| Compound | System | Method | Remark | Titanium 2p3/2 core-electron binding energy shift (ΔCEBE) from the same level in the substrate [eV] |
|---|---|---|---|---|
| bare TiN(100) | surface Ti atom (bonded to 5 N, and to Pt of the adsorbate; 0.2 Å above the adsorbate-free surface's top heavy atom) beside intact adsorbed Pt(MeCp)Me3, coverage 0.86 per nm² | PBEsol ΔSCF on r²SCAN+rVV10 geometries | its lab check passed, but had no case like this; partly dissociated, with a bond stretched by over 18% | 0.60 |